DFT results

Q: What does r2SCAN give for CaSc4S6 [Cmcm, no. 63]?
A: The ρ × λ (worst axis) is 276 ×10⁻¹⁶ Ω m².